Calculated properties

According to DFT-r2SCAN, the (0001) surface of Mg8Hg4Ti8O11 [R-3m] has a surface energy per unit area of 0.21 J/m^2. At the DFT-r2SCAN level, a (4$\bar{3}$$\bar{1}$1)-oriented Lu$_6$Pt$_7$Cu surface [#148] shows a surface energy per unit area of 1.35 J/m^2. At the r2SCAN+rVV10 level, a (100)-oriented ordered In$_{0.75}$Ga$_{0.25}$Sb surface [#215] shows a surface energy per unit area of 0.71 J/m^2. According to DFT-r2SCAN, a (0001)-oriented Zr$_5$As$_3$O surface [#193] has a surface energy per unit area of 1.29 J/m^2. At the DFT-r2SCAN level, a (105)-oriented MgNi$_2$Si$_2$ surface [#139] (spin-unpolarized) shows a surface energy per unit area of 1.37 J/m^2. According to r2SCAN+rVV10, a (110)-oriented B$_4$AsP$_3$ surface [#31] has a surface energy per unit area of 1.80 J/m^2. According to DFT-r2SCAN, a (010)-oriented Cu$_{27}$Se$_{16}$ surface [#6] has a surface energy per unit area of 0.31 J/m^2. According to DFT-r2SCAN, a (001)-oriented BiSc$_3$(BO$_3$)$_4$ surface [#15] has a surface energy per unit area of 0.87 J/m^2. At the DFT-r2SCAN level, the (211) surface of Ru2NbAl [Fm-3m] shows a surface energy per unit area of 3.14 J/m^2. According to DFT-r2SCAN, a (100)-oriented SrYMgTaO$_6$ surface [#7] has a surface energy per unit area of 1.49 J/m^2. At the DFT-r2SCAN level, a (001)-oriented FeNiB$_2$ surface [#38] shows a surface energy per unit area of 2.23 J/m^2. At the DFT-r2SCAN level, a (31$\bar{1}$)-oriented BaIn$_4$O$_7$ surface [#15] shows a surface energy per unit area of 0.75 J/m^2.